r2SCAN+rVV10 gives a single silicon atom on a suspended graphene membrane with one six-membered ring removed and the 6 pore-rim atoms replaced by oxygen (remark: barely checked against measurements; bonds of the sheet break open) a ΔE_trap at the deepest site (relative to a pristine-sheet adatom, negative if trapped) of -2.22 eV.